Calculated properties

formula & symmetry & method & 450 nm reflectance [%] & 550 nm reflectance [%] & 633 nm reflectance [%] & 650 nm reflectance [%] \\
\hline
Ti₆Nb₂Al & C2/m, #12 & r2SCAN meta-GGA & 54 & 55 & 60 & 61 \\
V₅W₂Ir & I4/mmm, #139 & r2SCAN meta-GGA & 55 & 59 & 63 & 63 \\
Ba2PtZn7 & P-4m2 & r2SCAN meta-GGA & 60 & 62 & 66 & 68 \\
TiRh₂Cd & P4/mmm, #123 & r2SCAN meta-GGA & 47 & 52 & 56 & 57 \\
LaRu₂Al₂B & P4/mmm, #123 & r2SCAN meta-GGA & 39 & 43 & 42 & 42 \\
Yb3P2S8 & P-3m1 & r2SCAN+rVV10 & 15 & 15 & 15 & 16 \\
LaRhSbO & P4/nmm & r2SCAN meta-GGA & 34 & 41 & 41 & 40 \\
Ta₄Ni₂C & Fd3̄m, #227 & r2SCAN meta-GGA & 51 & 51 & 52 & 52 \\
LaMgAuIn & F4̄3m, #216 & r2SCAN meta-GGA & 49 & 59 & 67 & 68 \\
Ru₂Pt₃ & R3̄m, #166 & r2SCAN meta-GGA & 74 & 78 & 82 & 82 \\
Pd₂NiAl & I4/mmm, #139 & r2SCAN meta-GGA & 56 & 57 & 60 & 60 \\
TaNi₂Pt & I4̄m2, #119 & r2SCAN meta-GGA & 56 & 57 & 52 & 52 \\
LaAg2Zn2 & I4/mmm & r2SCAN meta-GGA & 64 & 65 & 65 & 67 \\
CaMg3Pd4 & P4/mmm & r2SCAN meta-GGA & 58 & 62 & 64 & 65 \\
MgPd7Sb2As2 & I4/mmm & r2SCAN meta-GGA & 63 & 67 & 66 & 65 \\
CaCu₄Zn₄ & I4/m, #87 & r2SCAN meta-GGA & 57 & 74 & 79 & 80 \\
V₃Fe & P4/mmm, #123 & r2SCAN meta-GGA & 53 & 60 & 63 & 63 \\
YIrPO & P4/nmm & r2SCAN meta-GGA & 38 & 32 & 32 & 32 \\
Ti₂VCo₃ & P4/mmm, #123 & r2SCAN meta-GGA & 55 & 50 & 49 & 49 \\
Y₄AsTeSe₂ & P2/m, #10 & r2SCAN+rVV10 & 19 & 15 & 36 & 43 \\
SrCa2Ge4 & Immm & r2SCAN meta-GGA & 44 & 36 & 32 & 30 \\
Pd₃CuBe₂ & P4/mmm, #123 & r2SCAN meta-GGA & 55 & 56 & 63 & 64 \\
La2Ni4ZnSn3 & P-4m2 & r2SCAN meta-GGA & 43 & 45 & 52 & 53 \\
Y5IrAu4 & P4/mmm & r2SCAN meta-GGA & 31 & 37 & 48 & 53 \\
WNiRhPt & I4̄m2, #119 & r2SCAN meta-GGA & 65 & 59 & 60 & 60 \\
HfTiMnRu & F4̄3m, #216 & r2SCAN meta-GGA & 51 & 51 & 50 & 52 \\
LaNi₂ & C2/m, #12 & r2SCAN meta-GGA & 56 & 55 & 56 & 56 \\
CrSeS & R3m, #160 & r2SCAN+rVV10 & 41 & 33 & 27 & 27 \\
PdPt₅Sb₂ & Pbam, #55 & r2SCAN meta-GGA & 58 & 60 & 58 & 58 \\
PtSnGe & F-43m & r2SCAN meta-GGA & 59 & 53 & 52 & 52 \\
Mn3Co4Sb & I4/mmm & r2SCAN meta-GGA & 55 & 51 & 41 & 40 \\
CaLa₂Pd₄Sb₃ & P4̄m2, #115 & r2SCAN meta-GGA & 42 & 46 & 48 & 48 \\